Computed values

Within GGA-PBE, ZnMgO2 in #166 is found to have an energy relative to the C2/m structure of 2.67 meV/atom. TiO (titanium monoxide) in #187 was studied in LDA (remark: doubtful: it includes the strain energy of another functional's geometry), where its energy relative to the C2/m structure equals 11.55 meV/atom. NbTi3O8 in P63mc was studied in MACE-MPA-0 (machine-learned potential), where its energy relative to the C2/m structure equals 40.31 meV/atom. Within LDA, trigonal selenium (remark: doubtful: it includes the strain energy of another functional's geometry) is found to have an energy relative to the C2/m structure of -44.23 meV/atom.